Calculations on niobium iron antimonide [F-43m] with r2SCAN meta-GGA yield a strain ε of the best symmetry-retaining coincidence lattice with GaN(0001) of 12.3 %, a MCIA on GaN(0001) (mismatch ≤ 2%) of 61 Å², a lattice mismatch strain with GaN(0001) for the best simple match that retains symmetry of 24.0 % and a lattice mismatch strain with the GaN(0001) substrate at the best simple match of 16.8 %.
With r2SCAN meta-GGA, we obtain for Cd4OS3 [P-43m] a strain ε of the best symmetry-retaining coincidence lattice with GaN(0001) of 20.6 %, a MCIA on GaN(0001) (mismatch ≤ 2%) of 167 Å², a lattice mismatch strain with GaN(0001) for the best simple match that retains symmetry of 20.6 % and a lattice mismatch strain with the GaN(0001) substrate at the best simple match of 12.3 %.